Computed values

| Compound | Space group | Functional | Directional harmonic mean hole mass ⟨1/m_h*⟩⁻¹ [m0] |
|---|---|---|---|
| MgSnO2 | P4mm | vdW-DF2 | 1.875 |